With r²SCAN+rVV10, we obtain for a shorted capacitor of polar (Pca21) HfO2 (001) between RhAl(110) electrodes (8 cation planes thick, CsCl-type RhAl strained to fit the film, abrupt single-domain model, polarization counted from cubic fluorite, polarized from bottom to top, with one O moved from the film's outermost layer into the electrode at the bottom interface, one per 79 Å², neutral cell) (remark: not checked against measurements; an electrode reconstructed) a distance from the emptied site to the nearest Rh (after relaxation) of 2.21 Å, a distance from the emptied site to the nearest O (after relaxation) of 2.15 Å, a distance from the emptied site to the nearest Hf (after relaxation) of 2.09 Å, a distance from the emptied site to the nearest Al (after relaxation) of 1.82 Å, a distance from the moved O to the nearest Rh (after relaxation) of 2.17 Å and a distance from the moved O to the nearest O (after relaxation) of 2.50 Å.